When the second transition state in the aqueous cleavage of the Si-O bond of Si(CH3)(OH)2-OSiH3 (a low-k organosilicate cluster model) by HF2⁻ (6 further explicit waters, etchant at 1 mol/L, associative path; at this point: Si-O breaks and H transfer) is calculated with B3LYP-D4/C-PCM, the Si(central)–O(leaving) bond length is 2.051 Å and the magnitude of the imaginary wavenumber is 677 cm^-1.